We ran r²SCAN on Al5As4Bi2In [P3m1, No. 156] (on the lattice of InAl5As4Sb2) and found that its elastic constant C44 is 21.59 GPa, its Poisson's ratio (Hill average) is 0.319, its longitudinal speed of sound in a polycrystal is 4.430 km/s, its transverse speed of sound in a polycrystal is 2.284 km/s and its elastic Debye temperature is 257.6 K.
When Ag3Al2NbNi2 [P3m1, No. 156] is calculated with PET-OMat-S (machine-learned potential), the elastic constant C44 is 29.18 GPa, the Poisson's ratio (Hill average) is 0.408, the longitudinal speed of sound in a polycrystal is 4.457 km/s, the transverse speed of sound in a polycrystal is 1.753 km/s and the elastic Debye temperature is 235.9 K.
When Au2GaPdZr8 [P422, No. 89] is calculated with PET-OMat-S (machine-learned potential), the elastic constant C44 is 32.01 GPa, the Poisson's ratio (Hill average) is 0.411, the longitudinal speed of sound in a polycrystal is 4.056 km/s, the transverse speed of sound in a polycrystal is 1.578 km/s and the elastic Debye temperature is 193.6 K.
We ran SevenNet-0 (machine-learned potential) on CGaTa2 [R-3m, No. 166] and found that its elastic constant C44 is 54.26 GPa, its Poisson's ratio (Hill average) is 0.364, its longitudinal speed of sound in a polycrystal is 4.387 km/s, its transverse speed of sound in a polycrystal is 2.030 km/s and its elastic Debye temperature is 278.9 K.
When 3R-calcium digermanide is calculated with MACE-MPA-0 (machine-learned potential), the elastic constant C44 is 35.77 GPa, the Poisson's ratio (Hill average) is 0.238, the longitudinal speed of sound in a polycrystal is 4.940 km/s, the transverse speed of sound in a polycrystal is 2.897 km/s and the elastic Debye temperature is 331.3 K.
We ran MACE-MPA-0 (machine-learned potential) on RuTi2 [P-3m1, No. 164] and found that its elastic constant C44 is 81.61 GPa, its Poisson's ratio (Hill average) is 0.353, its longitudinal speed of sound in a polycrystal is 5.862 km/s, its transverse speed of sound in a polycrystal is 2.796 km/s and its elastic Debye temperature is 378.9 K.
When FeNi2Rh [P4/mmm, No. 123] is calculated with PET-OMat-S (machine-learned potential), the elastic constant C44 is 127.6 GPa, the Poisson's ratio (Hill average) is 0.280, the longitudinal speed of sound in a polycrystal is 5.544 km/s, the transverse speed of sound in a polycrystal is 3.063 km/s and the elastic Debye temperature is 442.9 K.
We ran MACE-MPA-0 (machine-learned potential) on CO5PuRb [P63/mmc, No. 194] and found that its elastic constant C44 is 15.00 GPa, its Poisson's ratio (Hill average) is 0.245, its longitudinal speed of sound in a polycrystal is 3.425 km/s, its transverse speed of sound in a polycrystal is 1.990 km/s and its elastic Debye temperature is 258.2 K.